{"formula": "LaCaCu2Ga2", "sg": "P-3m1", "xc": "r2SCAN+D3(BJ)+SOC", "density of states within about 0.2 eV of the Fermi level [states/eV per atom]": 0.797}